Calculated properties

formula	space group	case	theory	remark	WF [eV]
YZn2Ga	P63/mmc	(10-10) surface, 3.7 Å film	HSE06	doubtful	3.23